formula & case & theory & remark & result \\
\hline
a-SiO$_{2}$ (4.1 OH/nm²) & reaction Mo(CO)6 → Mo(CO)5* + CO at a full inhibitor layer of butyl(dimethylamino)dimethylsilane (bound by SiMe2(nBu)(NMe2) + H* → SiC6H15* + C2H7N; 2.1 per nm²), less one molecule per cell,, 1.45 nm² cell, gas at 10 Pa & transition-state theory on HSE06-D3(BJ)//r2SCAN+rVV10 & not checked against measurements; one patch of a glass that a learned potential made; the slab has a lower form; with estimated vibrations & base-10 logarithm of the per-site net rate in s⁻¹ at 150 °C, assuming no competing reactions -9.8; base-10 logarithm of the per-site net rate in s⁻¹ at 250 °C, assuming no competing reactions -7.9; base-10 logarithm of the per-site net rate in s⁻¹ at 350 °C, assuming no competing reactions -6.7 \\
clean (110) facet of W & reaction C5H7O2* + H2 → Hacac + H* at a full inhibitor layer of acetylacetone (enol) (bound by Hacac → C5H7O2* + ½ H2; 2.7 per nm²), 1.48 nm² cell, gas at 10 Pa & transition-state theory on rev-vdW-DF2//r2SCAN+rVV10 & r2SCAN+rVV10 missed its lab check on layers' densities and losses; the loss may only thin the layer & base-10 logarithm of the per-site net rate in s⁻¹ at 150 °C, assuming no competing reactions -17.8; base-10 logarithm of the per-site net rate in s⁻¹ at 250 °C, assuming no competing reactions -11.0; base-10 logarithm of the per-site net rate in s⁻¹ at 350 °C, assuming no competing reactions -7.6; base-10 logarithm of the per-site net rate in s⁻¹ at 450 °C, assuming no competing reactions -5.3 \\
β-Si3N4(0001) with 6.0 OH and 6.0 NH per nm², carrying the product of Ru(dmbd)(CO)3 → Ru(dmbd)(CO)2* + CO & reaction Ru(dmbd)(CO)2* + H2 → Ru(dmbd)(CO)2(H2) (which leaves the surface), 1.50 nm² cell, gas at 10 Pa & transition-state theory on HSE06-D3(BJ)//r2SCAN+rVV10 & not checked against measurements; the saddle may be that of another motion; the slab has a lower form & base-10 logarithm of the per-site net rate in s⁻¹ at 150 °C, assuming no competing reactions -0.4; base-10 logarithm of the per-site net rate in s⁻¹ at 250 °C, assuming no competing reactions 0.5; base-10 logarithm of the per-site net rate in s⁻¹ at 350 °C, assuming no competing reactions 1.2; base-10 logarithm of the per-site net rate in s⁻¹ at 450 °C, assuming no competing reactions 1.7 \\
clean (0001) facet of Ru & reaction HfCp2Cl2 → C10H9Cl2Hf* + H* (by C-H scission; HfCp2Cl2 = dichlorobis(cyclopentadienyl)hafnium) at a full inhibitor layer of butanethiol (bound by BuSH → C4H9S* + ½ H2; 5.7 per nm²), 1.57 nm² cell, gas at 10 Pa & transition-state theory on rev-vdW-DF2//r2SCAN+rVV10 & not checked against measurements; a surface atom is drawn up, over an unknown barrier; from a constrained structure, not a true saddle; the final products' energy is unknown; the inhibitors move aside, over an unknown barrier; with estimated vibrations & base-10 logarithm of the per-site net rate in s⁻¹ at 150 °C, assuming no competing reactions -79.1; base-10 logarithm of the per-site net rate in s⁻¹ at 250 °C, assuming no competing reactions -64.3; base-10 logarithm of the per-site net rate in s⁻¹ at 350 °C, assuming no competing reactions -54.3 \\
a-HfO$_{2}$ (6.7 OH/nm²) & reaction O-H* + HfCp(NMe2)3 → O-Hf(C5H5)(NMe2)2* + HNMe2 (HfCp(NMe2)3 = (cyclopentadienyl)tris(dimethylamido)hafnium) at a full inhibitor layer of 2,2,6,6-tetramethyl-3,5-heptanedione (enol) (bound by Hthd + OH* → C11H19O2* + H2O; 1.7 per nm²), 1.19 nm² cell, gas at 10 Pa & transition-state theory on r2SCAN+rVV10 & not checked against measurements; from a constrained structure, not a true saddle; one patch of a glass that a learned potential made; the final products' energy is unknown; with estimated vibrations & base-10 logarithm of the per-site net rate in s⁻¹ at 150 °C, assuming no competing reactions -50.7; base-10 logarithm of the per-site net rate in s⁻¹ at 250 °C, assuming no competing reactions -42.4; base-10 logarithm of the per-site net rate in s⁻¹ at 350 °C, assuming no competing reactions -36.8 \\
bare a-Al$_{2}$O$_{3}$ & reaction [C4H12NSi]* + MoCl5 → Cl* + [C4H12NSi]MoCl4* at a full inhibitor layer of (dimethylamino)trimethylsilane (bound by SiMe3(NMe2) → SiC4H12N* + CH3*; 0.9 per nm²), 1.11 nm² cell, gas at 10 Pa & transition-state theory on r2SCAN+rVV10 & not checked against measurements; from a constrained structure, not a true saddle; in the adsorbed product the ligand only bridges to the surface; one patch of a glass that a learned potential made; the product can fall back, so it assumes a further step that takes 1 s; the true top may be higher; with estimated vibrations & base-10 logarithm of the per-site net rate in s⁻¹ at 250 °C, assuming no competing reactions -12.1; base-10 logarithm of the per-site net rate in s⁻¹ at 400 °C, assuming no competing reactions -12.5; base-10 logarithm of the per-site net rate in s⁻¹ at 550 °C, assuming no competing reactions -12.8 \\
clean TiN (100) facet & reaction MoCl5 → MoCl4* + Cl* at a full inhibitor layer of CF3COOH (bound by CF3COOH → C2O2F3* + ½ H2; 5.6 per nm²), less one molecule per cell,, 1.78 nm² cell, gas at 10 Pa & transition-state theory on optB88-vdW//r2SCAN+rVV10 & not checked against measurements; the product can fall back, so it assumes a further step that takes 1 s; with estimated vibrations & base-10 logarithm of the per-site net rate in s⁻¹ at 250 °C, assuming no competing reactions -3.2; base-10 logarithm of the per-site net rate in s⁻¹ at 400 °C, assuming no competing reactions -5.8; base-10 logarithm of the per-site net rate in s⁻¹ at 550 °C, assuming no competing reactions -7.4 \\
clean (111) facet of Cu & reaction Hf(NEtMe)4 → Hf(NEtMe)3* + NEtMe* (Hf(NEtMe)4 = tetrakis(ethylmethylamido)hafnium) at a full inhibitor layer of acetic acid (bound by AcOH → C2H3O2* + ½ H2; 6.7 per nm²), less one molecule per cell,, 1.48 nm² cell, gas at 10 Pa & transition-state theory on optB88-vdW//r2SCAN+rVV10 & not checked against measurements; the inhibitors move aside, over an unknown barrier; with estimated vibrations & base-10 logarithm of the per-site net rate in s⁻¹ at 150 °C, assuming no competing reactions -10.3; base-10 logarithm of the per-site net rate in s⁻¹ at 250 °C, assuming no competing reactions -9.5; base-10 logarithm of the per-site net rate in s⁻¹ at 350 °C, assuming no competing reactions -8.8 \\